First-principles data

Crystal & Space group & System & Theory & Remark & Result \\
\hline
oxygen vacancy near the Al$_2$O$_3$/GaN(0001) interface & - & 3.6 Å into the amorphous Al2O3 from interface 1, the Ga face, (0001), of GaN against Al2O3, at a site bonded to 3 Al & HISS & one site in one model; a lower structure may be missing; the same calculation in HSE06 missed its lab check & effective correlation energy U (charge +1) -0.07 eV \\
surface reaction SiH$_3$_ads → SiH$_2$_ads + H_ads on single-crystal Ru(10-11) & - & - & optB88-vdW//rev-vdW-DF2 & the same calculation in rev-vdW-DF2 missed its lab check & activation barrier from the adsorbed reactant 0.06 eV \\
α-quartz SiO2 & P3221 & Ga on Si's site next to P on Si's site, charge -1, spin 1/2, about C1 symmetry, nucleus: P with 4 O at 1.54 to 1.70 Å, part of the defect and with the most spin & hybrid DFT (HSE06) & this charge is never the stable one; the isotropic part lacks core polarization & principal ³¹P hyperfine value (smallest in size) 2989 MHz; principal ³¹P hyperfine value (middle in size) 3026 MHz; principal ³¹P hyperfine value (largest in size) 3428 MHz \\
isolated Ru adatom on Cu(110) & - & - & transition-state theory on RPBE with r2SCAN+rVV10's prefactor & the same calculation in r2SCAN+rVV10 missed its lab check on barriers; the adatom is metastable, as it's lower once it enters or rearranges the surface & rate per path of hopping in the easiest direction (25 °C) 510000 s⁻¹; rate per path of hopping in the easiest direction (100 °C) 1.1e+07 s⁻¹; rate per path of hopping in the easiest direction (250 °C) 3.9e+08 s⁻¹; rate per path of hopping in the easiest direction (400 °C) 2.8e+09 s⁻¹ \\
reactant complex of the gas-phase reaction Ru(tmm)(CO)2 + Si(OH)(CH3)(OSiH3)2 → RuH(OSi(CH3)(OSiH3)2)(tmm)(CO)2 & - & singlet; second reactant: a molecular model of a silanol beside a methyl; surface modeled: a low-k organosilicate; tmm: trimethylenemethane & PBE0-D3(BJ)//ωB97X-D3(BJ) & not checked against measurements & enthalpy at 298 K relative to the separated reactants -133.2 kJ/mol \\
dissociative electron ionisation of an isolated TiOI₂ molecule into TiI₂⁺, atomic oxygen and 2 outgoing electrons & - & - & ωB97M-V//ωB97X-D3(BJ) & not checked against measurements; unsure, as CCSD(T) disagrees & thermochemical threshold energy at 0 K 14.19 eV \\
amorphous In-Ga-Zn oxide (In:Ga:Zn = 5:1:3) & - & Ga atom (bonded to 4 O; 3.25 Å from the defect) at interstitial H (charge +1; as a hydroxyl; nearest metals Ga at 2.4 Å, Zn at 2.5 Å, Zn at 2.6 Å, Zn at 3.1 Å and Ga at 3.2 Å) & DFT (r2SCAN) & not checked against measurements; a learned potential made the glass; includes a lasting rearrangement of the glass; without the cell's charged background, about 0.2 eV higher per unit of positive charge; with the core hole its sign may differ & initial-state Ga 1s binding-energy shift (relative to its element's mean in the defect-free film) 0.52 eV; initial-state Ga 1s binding-energy shift (relative to the same atom without the defect) -0.08 eV \\
the reaction TaF2* + H* → TaF* + HF* on Al-terminated Al3Ta(110) & - & - & r2SCAN+rVV10//rev-vdW-DF2 & this method puts whole depositions too far uphill & reaction energy (each species adsorbed separately) 1.63 eV \\
the gas-phase dissociative ionization e⁻ + BiI → Bi⁺ + I + 2 e⁻ & - & - & B2GP-PLYP-D3(BJ)//ωB97X-D3(BJ) & not checked against measurements; an atom's spin-orbit lowering may be too small & thermochemical threshold energy at 0 K 9.40 eV \\
Ta & Im-3m & freestanding 1.4-nm-thick (110)-oriented thin film, 6 atomic layers & PBEsol on rescaled r2SCAN geometries & - & density of states at the Fermi level 1.27 states/(eV atom) \\
Y-O hydrolysis step in acidic wet etching of Y$_2$O$_3$ (modeled by the Y(OH)$_2$(H$_2$O)-OY(OH)$_2$(H$_2$O) cluster) with aqueous H$_3$O⁺ & - & 3 further explicit waters, etchant at 1 mol/L, hydrolysis & PBE0-D3(BJ)/SMD//B3LYP-D4 & this method missed its lab check; includes the metal's uptake of water; the metal may hold too few waters; forms with a further bridge, which can be much lower, were left out & Gibbs energy of the reactant complex relative to the separated reactants (25 °C) -106.7 kJ/mol; Gibbs energy of the transition state relative to the separated reactants (Y-O breaks, 25 °C) -59.4 kJ/mol; Gibbs energy of the product complex relative to the separated reactants (25 °C) -77.7 kJ/mol \\
EtOH adsorbed on bare GaAs(110) & - & coverage 0.74 per nm², intact & ωB97M-V//r2SCAN+rVV10 & the same calculation in r2SCAN+rVV10 missed its lab check & adsorption energy (negative if bound) -1.11 eV \\
amorphous Ga$_2$O$_3$ & - & Ga atom (bonded to 4 O; 3.91 Å from the defect) at an O vacancy (charge 0; the missing O was bonded to 3 Ga; nearest metals Ga at 1.7 Å, Ga at 1.9 Å, Ga at 3.1 Å, Ga at 3.2 Å and Ga at 3.7 Å) & LAK on r2SCAN geometries & such values missed their lab check; a learned potential made the glass; includes a lasting rearrangement of the glass & quadrupole coupling C_Q of ⁷¹Ga 27.5 MHz \\
Ga$_2$RhLi & Fm-3m & r2SCAN structure & PBEsol + Boltzmann transport with a constant mean free path & the same calculation in r2SCAN missed its lab check & ordinary weak-field Hall coefficient at 295 K (negative if electron-like) 0.405 ×10⁻¹⁰ m³/C \\
rutile TiO2 with 2 Al for Ti and 1 O vacancy in 8 formula units & - & lowest arrangement found, (100) film clamped to the lattice of RuO2, space group P1, the ideal rutile cell's axes & DFT (PBEsol) & not checked against measurements; functionals give different space groups; undoped rutile TiO2 comes out much too soft; includes local shifts around the defects & mean polar displacement of Ti along a 0.039 Å; mean polar displacement of Ti along b 0.039 Å; mean polar displacement of Ti along c 0.112 Å \\
pristine Ag(111) & - & ordered monolayer of the phosphonic acid C12H27O3P (R-PO(OH)2 → RPO3H* + ½ H2, R = dodecyl) & optB88-vdW on rev-vdW-DF2 geometries & this kind of calculation missed its lab check & packing density with the lowest energy per molecule (out of 3.47, 3.97 and 4.63) 3.97 molecules/nm² \\